{"formula": "W2TiSiC4", "sg": "P3m1", "xc": "PET-MAD-S 1.6 (machine-learned potential)", "compression modulus [GPa]": 204}
{"formula": "LiAgAlGaS4", "sg": "I-4", "xc": "PBEsol", "compression modulus [GPa]": 60}
{"formula": "Na2PdO3 (sodium palladium oxide)", "sg": "C2/m", "xc": "PBEsol", "compression modulus [GPa]": 101}
{"formula": "CdZn2STeSe", "sg": "C2", "xc": "PET-OMAD-S (machine-learned potential)", "compression modulus [GPa]": 56}